Computed values

LAK on r²SCAN geometries run on amorphous InGaZnO₄ generated with a cooling rate of 3 K/ps, O atom (bonded to 2 In and 1 Ga; to 3 In and 1 Ga without the defect; 1.84 Å from the defect) at interstitial H (charge -1; as a hydroxyl; nearest metals In at 2.5 Å, Zn at 2.6 Å, In at 2.6 Å, Ga at 2.8 Å and Zn at 2.8 Å) (remark: such values missed their lab check; a learned potential made the glass; it may ionize in a larger cell; metals trap two of the electrons, and in HSE06 such forms are almost never as stable as charge +1) finished: ¹⁷O quadrupole coupling constant (C_Q) = 2.73 MHz